Simulation summary

Within r2SCAN+rVV10 with PBEsol's Born charges and ε∞, Ruddlesden-Popper Ba4Ti3O10 (stress-free, space group Fmm2, the ideal Ruddlesden-Popper cell's axes a ≤ b, single domain at 0 K and fixed strain) (remark: this method missed its lab check; functionals disagree over twofold along one direction; the cell is polar, so this may be a frozen ferroelectric's response) is found to have a static dielectric constant along a of 48.8, a total (electronic + ionic) dielectric constant along b of 48.8 and a static dielectric tensor component εcc of 37.9.